First-principles data

When a surface Hf atom (bonded to 6 O, and to O of the adsorbate; 3.7 Å below the adsorbate-free surface's top heavy atom) beside reacted HCHO (turned into CH3O2 (with OH from the slab, on Hf)) on amorphous HfO₂ with 6.7 OH groups/nm² (areal coverage of 0.84 per square nanometer) is calculated with HSE06 ΔSCF on r²SCAN+rVV10 geometries (remark: its lab check passed, but had no case like this; one small patch, and a learned potential made the glass; other products may be lower; less sure for a transition metal in a compound), the core-level Hf 4f7/2 binding-energy shift (relative to the substrate's own line) is 0.56 eV. When a Hf atom (in C9H16HfN2; bonded to 2 N and 5 C, and to O of the surface) of the adsorbed product of the step O-Hf(C5H5)(NMe2)2* + H → O-Hf(C5H5)(NMe2)(NMeCH2)* + H2 (earlier: HfCp(NMe2)3 binds at O-H and loses NMe2 as HNMe2) on α-cristobalite SiO2(101) with 4.9 single silanols per nm² (coverage 0.61 per nm²) is calculated with r²SCAN ΔSCF on r²SCAN+rVV10 geometries (remark: not checked against measurements; the product may have lower forms; less sure for a transition metal in a compound), the core-level Hf 4f7/2 binding-energy shift (relative to Hf bonded to 3 N and 5 C in gaseous HfCp(NMe2)3) is 0.73 eV, the initial-state part of the Hf 4f7/2 shift (relative to Hf bonded to 3 N and 5 C in gaseous HfCp(NMe2)3) is 1.34 eV and the final-state (screening) part of the Hf 4f7/2 shift (relative to Hf bonded to 3 N and 5 C in gaseous HfCp(NMe2)3) is -0.61 eV. When a Hf atom (bonded to 4 F, and to 3 O of the surface) of intact adsorbed HfF4 on 4H-SiC(0001), with one OH on each top Si atom (coverage 1.02 per nm²) is calculated with PBEsol ΔSCF on r²SCAN+rVV10 geometries (remark: not checked against measurements; an idealized termination; less sure for a transition metal in a compound), the core-level Hf 4f7/2 binding-energy shift (relative to Hf bonded to 4 F in gaseous HfF4) is -3.23 eV.